DFT results

(010)-oriented Se4Ta2Ti surface in C2/m, No. 12, 8.5 Å thick by HISS => maximum atom-resolved spin moment 1.579 μB
Mg2MnI6 in P-31m, sheet, 1 layer by DFT (LDA) => maximum atom-resolved spin moment 4.738 μB